First-principles data

* InGaZnO4 (P2/m), Tc on Ga's site, Ga and Zn ordered in rows, charge +1, spin 3/2, about Cs symmetry, nucleus: Tc with 5 O at 1.89 to 2.09 Å, part of the defect and with the most spin: r²SCAN on HSE06 geometries (remark: transition-metal guests' couplings missed their lab check; the orbital term is left out, and may be large) isotropic ⁹⁹Tc hyperfine coupling a -320 MHz, axial ⁹⁹Tc hyperfine coupling b (A∥ = a + 2b) -13.2 MHz
* m-zirconia, Tc substituting for Zr (Tc_Zr), charge +1, spin 1, about C1 symmetry, nucleus: Tc with 7 O at 1.92 to 2.17 Å, part of the defect and with the most spin: r²SCAN on HSE06 geometries (remark: transition-metal guests' couplings missed their lab check; the orbital term is left out, and may be large) isotropic ⁹⁹Tc hyperfine coupling a -310 MHz, axial ⁹⁹Tc hyperfine coupling b (A∥ = a + 2b) 34.8 MHz